First-principles data

[BLYP] CaZn5O6 (P3m1): mean electron mass = 0.22 m_e
[mBEEF] LiHg2InSe2S2 (P-4): mean electron mass = 0.16 m_e
[BEEF-vdW] GaAlSe3 (Cmc21), under uniaxial strain of +2% in the [001] direction, other dimensions fixed (remark: doubtful: it relaxed to a cell whose proportions differ from the given one's by over 8%): mean electron mass = 0.20 m_e
[HLE17] ordered CdS0.5Se0.25Te0.25 (P-4m2): mean electron mass = 0.16 m_e
[optB88-vdW] AuSbTe (C2/c): mean electron mass = 0.15 m_e
[HSE06+D3(BJ)] C16H22O8 (P-1), at 2 GPa (remark: doubtful: the cell isn't fully relaxed): mean electron mass = 7.58 m_e
[r²SCAN] ordered Tl2Cd0.5Hg0.5SiS4 (P-42m): mean electron mass = 0.42 m_e
[HSE] RbTl2TaSe4 (I-42m): mean electron mass = 1.01 m_e
[r²SCAN] Rb2PbSe2 (Ibam): mean electron mass = 1.20 m_e
[HSE06+D3] C5H4O3 (P21/c) (remark: doubtful): mean electron mass = 3.84 m_e
[GGA-PBEsol] Ca2ScAgS4 (P2/m), under uniaxial strain of +2.4% in the [100] direction, other dimensions fixed (remark: doubtful: the gap is so narrow that the bands may be inverted): mean electron mass = 0.55 m_e
[r2SCAN+D3(BJ)] AgC4N3 (Ima2) (remark: doubtful): mean electron mass = 3.51 m_e
[r²SCAN] MgCd2Zn4Te7 (R3m), (0001) in-plane biaxial strain of +1.5%: mean electron mass = 0.11 m_e
[GLLB-SC] Pb2CdBr6 (P-31m): mean electron mass = 1.01 m_e
[HSE06+D3(BJ)] C16H12N2O8PtS4 (P-1), at 2 GPa (remark: doubtful: the cell isn't fully relaxed): mean electron mass = 1.17 m_e
[GGA-PBEsol] Cd3AsCl3 (Pm): mean electron mass = 0.17 m_e